{"formula": "α-gallium nitride", "case": "interstitial F paired with a Ca atom occupying a Ga lattice site, charge -1, C1 symmetry, local vibrational mode: the 2nd highest of 9, mostly of atoms other than the defect's F", "xc": "r2SCAN meta-GGA", "remark": "may lie within the host's longitudinal optical band", "normalized kinetic energy distribution (KED) weight in the mode for a neighboring N atom 2.33 Å away from the defect's F": 0.78, "mode kinetic energy fraction on the defect F": 0.06}
{"formula": "ZB indium phosphide", "case": "In vacancy paired with antisite P on the In sublattice, charge -1, Cs symmetry, local vibrational mode: the 6th highest of 10 found about its light atoms, mostly of atoms other than the defect's P, in a phonon gap", "xc": "r2SCAN meta-GGA", "remark": "further local modes may be missing", "fraction of the mode's kinetic energy on one P atom 2.28 Å from the defect P atom": 0.19, "largest single-atom fractional contribution to the kinetic energy of the mode among 4 nearby phosphorus atoms": 0.08, "fraction of the mode's kinetic energy on a nearby P atom (2nd largest contribution among 4 such atoms)": 0.08, "normalised kinetic energy distribution (KED) weight of the P atom contributing 3rd most to the mode out of 4 nearby": 0.07, "E_kin(atom)/E_kin(mode) for P at 2.29 Å from the defect's P (higher ratio of 2 such atoms)": 0.07, "normalized kinetic energy distribution (KED) weight of the P atom contributing 4th most to the mode out of 4 nearby": 0.07}